Simulation summary

[r²SCAN] amorphous Ga-Zn-O with Ga:Zn = 1:1, O atom (bonded to 1 Ga and 3 Zn; 3.46 Å from the defect) at interstitial H (charge -1; as H on metal; nearest metals Zn at 1.7 Å, Ga at 1.8 Å, Zn at 2.6 Å, Ga at 2.7 Å and Zn at 2.7 Å) (remark: such values missed their lab check; a learned potential made the glass; usually not the lowest form at this charge; the sign means little, as η is near 1): ¹⁷O quadrupole coupling C_Q (eQV_zz/h) = -2.84 MHz, electric field gradient asymmetry parameter = 0.93
[r2SCAN+rVV10] acetylacetone (enol) adsorbed on AlN(10-10), with one NH2 on each top Al and one H on each top N, coverage 1.08 per nm², intact (remark: at best metastable, as a reacted form is lower in r2SCAN+rVV10): smallest interatomic distance between non-bonded adsorbate O and surface H atoms = 2.48 Å
[r2SCAN on r2SCAN+rVV10 geometries] bare (111) face of Cu2O, C atom (bonded to 2 H and 2 C; one of 2 alike) of intact adsorbed Ru(EtCp)2, adsorbed at a surface density of 0.81 × 10¹⁴ per cm² (remark: another termination may be more stable; the surface is metastable, as it has a lower form): ground-state q_Bader(C) = 0.08 e, Q_Bader of C (final state, incl. core-hole charge) = -1.06 e, change in adsorbate Bader electron population from the ground state to the core-hole state (overestimates electron transfer) = 0.14
[transition-state theory with Eckart tunneling on PBE0-D3(BJ)//ωB97X-D3(BJ)] gas-phase reaction Mo(N(CH3)2)4 + cyclo[NHSiH2NHSiH2] → Mo(NHSiH2NHSiH2N(CH3)2)(N(CH3)2)3, second reactant: a molecular model of a silazane ring of two Si; surface modeled: silicon nitride (remark: not checked against measurements; a structure keeps a stray imaginary mode; part of the path wasn't followed, so the barrier may be higher; one step's saddle wasn't found in DFT; overstated, as the saddle lies below the reactants): log10 of the high-pressure-limit rate constant (cm³ molecule⁻¹ s⁻¹) at 100 °C = -16.0, log10 of the high-pressure-limit rate constant (cm³ molecule⁻¹ s⁻¹) at 200 °C = -15.9, log10 of the high-pressure-limit rate constant (cm³ molecule⁻¹ s⁻¹) at 300 °C = -15.8, log10 of the high-pressure-limit rate constant (cm³ molecule⁻¹ s⁻¹) at 400 °C = -15.7
[RPBE + defect scattering theory] Cu2Al3 (space group P-3m1), interstitial C atom, one host Cu atom pushed out of its lattice position (remark: not checked against measurements; less reliable, as a host atom has left its site): isotropic average of the dilute-limit defect resistivity per at.% = 32.2 μΩ cm per at.%
[HSE06 on r2SCAN geometries] amorphous In-Zn-O with In:Zn = 2:1, O atom (bonded to 2 In and 2 Zn; 3.52 Å from the defect) at interstitial H (charge +1; as a hydroxyl; nearest metals Zn at 2.4 Å, In at 2.6 Å, Zn at 2.8 Å, In at 2.9 Å and In at 2.9 Å) (remark: such values missed their lab check; a learned potential made the glass): ¹⁷O quadrupole coupling C_Q (eQV_zz/h) = 1.47 MHz
[ωB97M-V//ωB97X-D3(BJ)] gas-phase reaction SiCl(CH3)3 + Si(OSiH3)3 → Si(CH3)3 + SiCl(OSiH3)3, second reactant: a molecular model of an E′ centre, which is a threefold Si with an unpaired electron; surface modeled: silica (remark: not checked against measurements): reaction Gibbs free energy (T = 100 °C, p = 1 bar) = -2.9 kJ mol⁻¹, reaction Gibbs free energy (T = 200 °C, p = 1 bar) = -2.2 kJ mol⁻¹, reaction Gibbs free energy (T = 300 °C, p = 1 bar) = -1.5 kJ mol⁻¹, reaction Gibbs free energy (T = 400 °C, p = 1 bar) = -0.7 kJ mol⁻¹
[r2SCAN with HSE06 band edges] zeta-Nb2O5, interstitial Fe atom, growth conditions chosen to minimise the dopant's formation energy, Fe chemical potential 0 eV referenced to the element (remark: a lower state may be missing; an unsure finite-size correction; not checked against measurements): formation energy in the +6 charge state with the Fermi level at the valence band maximum = -10.44 eV, formation energy in the +5 charge state with the Fermi level at the valence band maximum = -11.37 eV
[HSE06-D3(BJ)//r2SCAN+rVV10] Si0.5Ge0.5(100)-(2×1), with one F on each dimer atom, etch step F(g) → F (on its neighbour Si), with none of the surface's bonds parted (the first reaction of F• near the Ge-Si back bond of (*Ge)(*Si)GeF2; once the site has reacted with 1 F2), near the site: one Si atom starts bonded to Si at 2.34, Si at 2.36, Si at 2.38, Ge at 2.40 Å, 1.22 nm² cell (remark: not checked against measurements; its electronic state is in doubt; one random arrangement of the alloy): ΔE_rxn (separated reactants → product) = -2.60 eV
[PBEsol on rescaled r2SCAN geometries] MoC (space group P-6m2), F trapped at a vacancy of Mo, F next to 5 Mo and 4 C, host C displaced off the lattice sites, including the vacancy's formation, F taken from HF with release of H2, removed Mo referred to the pure element (remark: not checked against measurements): energy of solution ΔE_sol (ZPE not included) = 7.48 eV, energy of solution corrected for zero-point vibrations using r2SCAN frequencies = 7.43 eV
[r2SCAN+rVV10] BF3 on an otherwise clean Pd(111) surface, 0.95 intact molecules per nm²: adsorption-induced deformation energy of the surface = 0.00 eV, deformation energy of the adsorbate = 0.01 eV, interaction energy (E_int) of the distorted fragments, adsorbate and surface = -0.38 eV, nonlocal correlation contribution to the adsorption energy (dispersion) = -0.21 eV, change in zero-point energy upon adsorption = 0.00 eV, largest harmonic wavenumber of the adsorbed species = 1420 cm-1
[r²SCAN] PtAl2 (space group Fm-3m), freestanding 2.92-nm-thick (110)-oriented thin film, 14-layer slab at 300 K, current in the [001] direction (remark: not checked against measurements): ballistic conductance divided by width (G_b/W) = 25.9 G₀/nm, ballistic conductance per unit area = 0.686 ×10¹⁵ S/m², area-normalized ballistic conductance relative to bulk = 0.745, (σ/τ)/(σ/τ)_bulk at equal constant τ = 0.545